Compound; Space group; Functional; Bulk modulus [GPa]
Ni4Pd2Pt; R3m; EAM (force field); 162
PdRh2Ru; P4/mmm; MACE-MPA-0 (machine-learned potential); 248
MgPt4Ni2Pd2; Imm2; MACE-MPA-0 (machine-learned potential); 180
Ti6CoCu5; Cmm2; GGA-PBEsol; 150
ZnPdAgMg; Pmmm; WC; 111
CuAg2SbTe4; I-42m; GGA-PBEsol; 51
Bi2NiRbCs; Cmcm; PET-OMat-S+D3(BJ) (machine-learned potential); 17
CuAu5Ag; Imm2; EAM (force field); 153
Au5Ta; P4/mmm; PET-OMAD-S (machine-learned potential); 169
Au3CuBa4As4; Imm2; MACE-MPA-0 (machine-learned potential); 52
ordered Sn0.25Ge0.75S0.25Te0.5Se0.25; P1; SG4; 48
NaBC; P-6m2; GGA-PBEsol; 140
SnPbLa2O6; R3; r²SCAN; 97
ordered Cd0.2Zn0.8S0.2Se0.8; I-4m2; PET-MAD-S 1.6 (machine-learned potential); 60
Ta2Ba3O7; I4/mmm; SevenNet-0 (machine-learned potential); 107
Mg12PdIn3; P4/mmm; PET-OMat-S (machine-learned potential); 42